Crystal & System & Functional & Remark & Conduction band minimum below the vacuum level [eV] \\
\hline
AgCrP$_2$Se$_6$ & 2D sheet, +2.4% uniaxial strain in its plane, at right angles to a shortest lattice vector & HSE06 & - & 4.30 \\
InSe & 2D sheet, -1.5% biaxial strain in its plane & HSE06@PBE & - & 4.17 \\
BiInSb2Te6 & sheet & PBE & doubtful & 4.56 \\
Sb$_3$GaSe$_4$Te$_2$ & 2D sheet & RPBE+D3 & doubtful & 4.36 \\
HfPtSe$_2$Te$_2$ & 2D sheet, +1.5% biaxial strain in its plane & HSE06@PBE & doubtful & 4.46 \\
MoSe2 & sheet, -2.4% uniaxial strain in its plane, at right angles to a shortest lattice vector & HSE03 & - & 3.63 \\
GeTiO$_3$ & 2D sheet & HSE06 & - & 3.51 \\
WPI & 2D sheet, on the lattice of WPBr & PBE & doubtful & 5.47 \\